DFT results

ruthenium germanide (RuGe) (P6/mmm, no. 191), on the lattice of FeGe
functional: r2SCAN meta-GGA
mean distance to the nearest neighbour: 2.498 Å
mean distance from the Ru site to its 10 nearest neighbours: 2.500 Å